With DFT-PBEsol, we obtain for intermetallic HfCuPb in Pnma, orthorhombic (remark: doubtful) an extinction coefficient κ (λ = 589 nm) of 3.028. With r2SCAN+D3(BJ), we obtain for intermetallic Ag₈CuSn₃ in P3m1, trigonal (at 1 GPa) a volume of 18.6 Å³/atom.